We ran PBEsol on an atomically thin sheet of PdS2 and found that its valence band maximum below the vacuum level is 5.57 eV.

We ran PET-OMAD-S (machine-learned potential) on PbSi3Ge2Sn2 in Fmm2 and found that its formation enthalpy is 0.16 eV/atom.

When zinc-blende SiGe in F-43m is calculated with PBE, the average volume per atom is 21.9 Å^3/atom.

We ran MACE-MPA-0 (machine-learned potential) on the (001) surface of galena (PbS) (14.7 Å film) and found that its surface energy σ is 0.20 J m-2.

We ran PBEsol on a germanium dopant on an aluminum site (site 2 of 2) in Al2In4N5P in Cm (1 in 4) and found that its cell parameter a is 18.38 angstrom, its unit cell dimension b is 3.445 angstrom, its c-axis length is 5.769 angstrom, its average of the 3 shortest interatomic distances from the doping site is 1.968 angstrom and its relative change in volume per atom is 1.272 %.

We ran MACE-MPA-0 (machine-learned potential) on a neutral O vacancy (site 3 of 3) in SnSi2O6 in C2 (36-atom cell, from the pure elements) and found that its E_form is 4.20 eV.

We ran PBE0@PBE on thortveitite-type Y2Si2O7 and found that its theoretical lowest direct bandgap is 7.481 eV.

When neutral gallium on the arsenic site in AlGa3N3As in P3m1 (32-atom cell) is calculated with PBE, the density of states N(E) averaged over approximately EF ± 0.4 eV is 0.112 states/eV per atom.

We ran LDA on Zn3CdO4(11-20) surface in P3m1 (6.6 Å film) and found that its E_vac − E_CBM is 5.23 eV.

We ran r2SCAN on BiSrO2Cl(100) surface in Cmcm (5.7 Å film) and found that its surface energy σ is 0.83 J m-2.

We ran PBEsol on a neutral Mg vacancy in MgAl2S4 in Pnma (28-atom cell, from the pure elements) and found that its E_form is 5.83 eV.

We ran optB88-vdW on the (010) surface of W3Mo2 in Fmmm (6.7 Å film) and found that its density of states N(E) averaged over approximately EF ± 0.2 eV is 0.888 states/eV per atom.

We ran r2SCAN+D3(BJ) on BiSbTe3 in R3m and found that its directionally averaged hole effective mass (harmonic mean) is 0.125 mₑ. Experimentally, BiSbTe3 (R-3m) has a hole mass of 0.14 m_e (single crystal, cyclotron mass, field normal to sample surface, p-type metallic sample, Shubnikov-de Haas oscillations).

When TaB in Cmcm is calculated with PBE (remark: doubtful: it includes the strain energy of another functional's geometry), the formation enthalpy is -0.84 eV/atom.

When Mg2SSe(11-20) surface in P3m1 (12.5 Å film) is calculated with PW91, the valence band maximum below the vacuum level is 6.37 eV.

When modified-fluorite RuO2 is calculated with PBEsol, the density of states N(E) averaged over approximately EF ± 0.4 eV is 0.487 states/eV per atom.